DFT results

cubic antiperovskite Ca3GeO (Pm-3m), at 4 GPa | AM05 | R(589 nm): 37.56 % | refractive index at a wavelength of 589 nm: 3.284 | extinction coefficient at 589 nm: 1.639 | refractive index at a wavelength of 193 nm: 1.186 | extinction coefficient at 193 nm: 1.451